Within r2SCAN+rVV10, the reaction Ti(NMe2)4 → Ti(NMe2)3* + NMe2* (dissociative adsorption) on clean (111) surface of Ir (A = 1.02 nm² per surface cell) (remark: crowded by its periodic images; the saddle may be that of another motion) is found to have a R(Ti-N) in the transition-state geometry, bond broken of 3.84 angstrom and a lower bound on the size of the imaginary frequency along the reaction coordinate at the TS of 156 cm⁻¹.